When a rhombohedral Co-Ni-Cu compound CoNiCu3(11-20) slab (R3m) (film thickness 3.7 Å) is calculated with HISS (remark: doubtful: it includes the strain energy of another functional's geometry), the surface energy is 1.42 J/m².
We ran GGA-PBEsol on a rhombohedral Zr-Ru-In compound Zr6RuIn(10-10) slab (R-3) (film thickness 11.7 Å) and found that its surface energy is 1.87 J/m².
When a monoclinic AlGa2B2As5(010) slab (Cm) (film thickness 7.4 Å) is calculated with GGA-PBEsol, the surface energy is 0.75 J/m².
When a trigonal PdCaSeO6(11-20) slab (P312) (film thickness 5.0 Å) is calculated with r²SCAN, the surface energy is 1.23 J/m².
When a rhombohedral ordered In0.5Ga0.5As(11-20) slab (R-3m) (film thickness 9.6 Å) is calculated with SG4 (remark: doubtful: it includes the strain energy of another functional's geometry), the surface energy is 0.54 J/m².
When an orthorhombic Au-Ag compound AuAg(100) slab (Pmma) (film thickness 11.9 Å) is calculated with HSE (remark: doubtful: it includes the strain energy of another functional's geometry), the surface energy is 0.77 J/m².
When the (100) surface of tetragonal zirconium titanium silicide (Zr2TiSi2) (P4/mbm) (film thickness 3.4 Å) is calculated with HISS (remark: doubtful: it includes the strain energy of another functional's geometry), the surface energy is 2.58 J/m².
When a rhombohedral Ag-Ga compound Ag3Ga2(10-11) slab (R-3) (film thickness 12.0 Å) is calculated with PET-MAD-S 1.6 (machine-learned potential) (remark: doubtful: the cells may differ in a second way, such as a distortion that only some of them made, so their differences needn't come from the stated change), the surface energy is 0.49 J/m².
When an orthorhombic ordered Mg0.4Cd0.6S0.8Se0.2(010) slab (Imm2) (film thickness 8.2 Å) is calculated with HSE03 (remark: doubtful: it includes the strain energy of another functional's geometry), the surface energy is 0.44 J/m².
We ran rev-vdW-DF2 on the (11-20) surface of rhombohedral titanium indium sulfide (Ti3InS6) (R-3) (film thickness 5.8 Å) (remark: doubtful: it includes the strain energy of another functional's geometry) and found that its surface energy is 0.52 J/m².
When a monoclinic ordered Cs0.2Rb0.8F(010) slab (C2/m) (film thickness 4.0 Å) is calculated with GGA-PBEsol, the surface energy is 0.26 J/m².
We ran r2SCAN+D3(BJ)+SOC on the (100) surface of tetragonal barium copper arsenide (BaCuAs) (I41md) (film thickness 6.6 Å) (remark: doubtful: it includes the strain energy of another functional's geometry) and found that its surface energy is 1.12 J/m².
We ran MACE-MPA-0 (machine-learned potential) on a monoclinic Pt-Pd-Ni compound Pt2Pd2Ni5(100) slab (C2/m) (film thickness 15.6 Å) and found that its surface energy is 2.01 J/m².
We ran GGA-PBEsol on the (100) surface of Sr2Cu2ZnO2S2 (I4/mmm) (7.9 Å film) and found that its surface energy is 0.81 J/m².
When the (100) surface of Mg2C3 (C2/m) (18.6 Å film) is calculated with mBEEF, the surface energy is 1.68 J/m².
We ran PET-OMat-S (machine-learned potential) on a tetragonal Al2SiS(110) slab (I-42d) (film thickness 11.7 Å) and found that its surface energy is 0.70 J/m².